Computed values

| formula | space group | method | remark | result |
|---|---|---|---|---|
| VMnSb | P4/nmm, No. 129 | r2SCAN+rVV10 | - | maximum local magnetic moment 3.89 μB; J$_{s}$ 0.00 T; spin polarization ratio at the Fermi energy (absolute value) 0.00 %; energy of the lowest non-ferromagnetic order relative to the ferromagnetic state -140 meV per magnetic atom |
| Mn$_{2}$Fe$_{6}$H | Fm$\bar{3}$m, No. 225 | DFT (r2SCAN) | - | maximum local magnetic moment 3.84 μB; J$_{s}$ 0.59 T; spin polarization ratio at the Fermi energy (absolute value) 84 %; energy of the lowest non-ferromagnetic order relative to the ferromagnetic state -41 meV per magnetic atom |
| Cr$_{2}$Mn$_{3}$H$_{5}$ | P$\bar{3}$m1, No. 164 | DFT (r2SCAN) | - | maximum local magnetic moment 2.96 μB; J$_{s}$ 0.00 T; spin polarization ratio at the Fermi energy (absolute value) 0.00 % |
| CsCuMgF$_{6}$ | Cm, No. 8 | r2SCAN+U | - | maximum local magnetic moment 1.23 μB; J$_{s}$ 0.00 T; energy of the lowest non-ferromagnetic order relative to the ferromagnetic state -46 meV per magnetic atom |
| Ti$_{3}$CrRu$_{8}$GaGe$_{3}$ | Pm$\bar{3}$m, No. 221 | DFT (r2SCAN) | - | maximum local magnetic moment 2.36 μB; J$_{s}$ 0.00 T; spin polarization ratio at the Fermi energy (absolute value) 0.00 %; energy of the lowest non-ferromagnetic order relative to the ferromagnetic state -21 meV per magnetic atom |
| Ti$_{3}$C | P6$_{3}$/mmc, No. 194 | DFT (r2SCAN) | the magnetic order is undecided | maximum local magnetic moment 0.35 μB; J$_{s}$ 0.00 T; spin polarization ratio at the Fermi energy (absolute value) 0.00 %; energy of the lowest non-ferromagnetic order relative to the ferromagnetic state -1 meV per magnetic atom |
| FeSeF$_{7}$ | R3m, No. 160 | r2SCAN+U+rVV10 | the magnetic order is undecided | maximum local magnetic moment 4.02 μB; J$_{s}$ 0.12 T; energy of the lowest non-ferromagnetic order relative to the ferromagnetic state -63 meV per magnetic atom |
| Cu5FeGa6O13 | P-6m2 | r2SCAN+U | - | maximum local magnetic moment 3.54 μB; J$_{s}$ 0.00 T; energy of the lowest non-ferromagnetic order relative to the ferromagnetic state -194 meV per magnetic atom |
| NiNbF$_{8}$ | P$\bar{1}$, No. 2 | r2SCAN+U+rVV10 | the magnetic order is undecided | maximum local magnetic moment 0.97 μB; J$_{s}$ 0.09 T |
| CoRuO$_{4}$ | I4$_{1}$md, No. 109 | r2SCAN+U | - | maximum local magnetic moment 0.41 μB; J$_{s}$ 0.18 T; spin polarization ratio at the Fermi energy (absolute value) 30 %; energy of the lowest non-ferromagnetic order relative to the ferromagnetic state 21 meV per magnetic atom |
| V$_{2}$Se$_{3}$ | R$\bar{3}$c, No. 167 | r2SCAN+rVV10 | the magnetic order is undecided | maximum local magnetic moment 1.94 μB; J$_{s}$ 0.47 T; spin polarization ratio at the Fermi energy (absolute value) 100 % |
| NaCaGd$_{2}$Y$_{3}$O$_{5}$Br$_{2}$Cl$_{4}$ | Cm, No. 8 | hybrid DFT (HSE06) | - | maximum local magnetic moment 6.89 μB; J$_{s}$ 0.00 T; energy of the lowest non-ferromagnetic order relative to the ferromagnetic state -22 meV per magnetic atom |
| Ba$_{3}$InN$_{3}$ | P2$_{1}$/m, No. 11 | DFT (r2SCAN) | - | maximum local magnetic moment 0.25 μB; J$_{s}$ 0.00 T; spin polarization ratio at the Fermi energy (absolute value) 0.00 %; energy of the lowest non-ferromagnetic order relative to the ferromagnetic state -31.9 meV per magnetic atom |
| BaMgVF$_{6}$ | P312, No. 149 | r2SCAN+U | the magnetic order is undecided | maximum local magnetic moment 2.28 μB; J$_{s}$ 0.25 T; energy of the lowest non-ferromagnetic order relative to the ferromagnetic state 0.0 meV per magnetic atom |
| AgFeF5 | C2/c | r2SCAN+U | - | maximum local magnetic moment 4.01 μB; J$_{s}$ 0.00 T; energy of the lowest non-ferromagnetic order relative to the ferromagnetic state -134 meV per magnetic atom |
| Ta$_{2}$Bi$_{2}$O | P1, No. 1 | r2SCAN+rVV10 | the magnetic order is undecided | maximum local magnetic moment 0.24 μB; J$_{s}$ 0.01 T; spin polarization ratio at the Fermi energy (absolute value) 3 % |
| Y$_{8}$Si | P2$_{1}$/c, No. 14 | DFT (r2SCAN) | the magnetic order is undecided | maximum local magnetic moment 0.42 μB; J$_{s}$ 0.19 T; spin polarization ratio at the Fermi energy (absolute value) 2 %; energy of the lowest non-ferromagnetic order relative to the ferromagnetic state 1 meV per magnetic atom |
| CoPd$_{9}$Tl$_{2}$As$_{2}$ | Cmm2, No. 35 | DFT (r2SCAN) | - | maximum local magnetic moment 1.59 μB; J$_{s}$ 0.00 T; spin polarization ratio at the Fermi energy (absolute value) 0.00 %; energy of the lowest non-ferromagnetic order relative to the ferromagnetic state -5 meV per magnetic atom |
| CoGaAl | Cmcm, No. 63 | DFT (r2SCAN) | - | maximum local magnetic moment 0.46 μB; J$_{s}$ 0.00 T; spin polarization ratio at the Fermi energy (absolute value) 0.00 % |
| Li$_{2}$Mn$_{2}$CoRhSb$_{2}$ | P$\bar{4}$m2, No. 115 | DFT (r2SCAN) | the magnetic order is undecided | maximum local magnetic moment 3.84 μB; J$_{s}$ 0.81 T; spin polarization ratio at the Fermi energy (absolute value) 57 %; energy of the lowest non-ferromagnetic order relative to the ferromagnetic state 1 meV per magnetic atom |
| PtVSbS6 | P312 | r2SCAN+rVV10 | the magnetic order is undecided | maximum local magnetic moment 1.61 μB; J$_{s}$ 0.00 T |
| Ni$_{2}$TeS$_{2}$ | P$\bar{3}$, No. 147 | r2SCAN+rVV10 | - | maximum local magnetic moment 0.28 μB; J$_{s}$ 0.03 T; spin polarization ratio at the Fermi energy (absolute value) 39 % |
| V4CrRh | P-4m2 | DFT (r2SCAN) | - | maximum local magnetic moment 1.69 μB; J$_{s}$ 0.00 T; spin polarization ratio at the Fermi energy (absolute value) 0.00 %; energy of the lowest non-ferromagnetic order relative to the ferromagnetic state -58 meV per magnetic atom |
| BaCr$_{2}$RuO$_{6}$ | P312, No. 149 | r2SCAN+U | - | maximum local magnetic moment 2.54 μB; J$_{s}$ 0.18 T; energy of the lowest non-ferromagnetic order relative to the ferromagnetic state -48 meV per magnetic atom |
| Cr$_{2}$SnSe$_{5}$ | C2/m, No. 12 | r2SCAN+rVV10 | - | maximum local magnetic moment 2.85 μB; J$_{s}$ 0.00 T; spin polarization ratio at the Fermi energy (absolute value) 28 %; energy of the lowest non-ferromagnetic order relative to the ferromagnetic state -32 meV per magnetic atom |
| Rh2FeAl | P4/mmm | DFT (r2SCAN) | - | maximum local magnetic moment 3.40 μB; J$_{s}$ 0.00 T; spin polarization ratio at the Fermi energy (absolute value) 0.00 %; energy of the lowest non-ferromagnetic order relative to the ferromagnetic state -47 meV per magnetic atom |
| MgVCoPd5 | P4/mmm | DFT-PBEsol | - | maximum local magnetic moment 1.56 μB; J$_{s}$ 0.14 T; spin polarization ratio at the Fermi energy (absolute value) 66 %; energy of the lowest non-ferromagnetic order relative to the ferromagnetic state 14 meV per magnetic atom |
| Ti$_{5}$Mn$_{4}$ | I4/mmm, No. 139 | DFT-PBEsol | the magnetic order is undecided | maximum local magnetic moment 0.73 μB; J$_{s}$ 0.00 T; spin polarization ratio at the Fermi energy (absolute value) 0.00 %; energy of the lowest non-ferromagnetic order relative to the ferromagnetic state -1 meV per magnetic atom |
| Fe$_{2}$Co$_{5}$Ga | P4/mmm, No. 123 | DFT-PBEsol | - | maximum local magnetic moment 2.63 μB; J$_{s}$ 1.70 T; spin polarization ratio at the Fermi energy (absolute value) 61 %; energy of the lowest non-ferromagnetic order relative to the ferromagnetic state 135 meV per magnetic atom |
| FeSiO$_{3}$ | P2$_{1}$/c, No. 14 | r2SCAN+rVV10 | - | maximum local magnetic moment 3.46 μB; J$_{s}$ 0.00 T; energy of the lowest non-ferromagnetic order relative to the ferromagnetic state -2.7 meV per magnetic atom |
| Ni$_{2}$InGaO$_{5}$ | P6$_{3}$/mmc, No. 194 | r2SCAN+U | - | maximum local magnetic moment 1.65 μB; J$_{s}$ 0.00 T; energy of the lowest non-ferromagnetic order relative to the ferromagnetic state -11 meV per magnetic atom |
| Ni$_{2}$HfO$_{4}$ | I4$_{1}$/amd, No. 141 | r2SCAN+U | - | maximum local magnetic moment 1.68 μB; J$_{s}$ 0.66 T; energy of the lowest non-ferromagnetic order relative to the ferromagnetic state 0.7 meV per magnetic atom |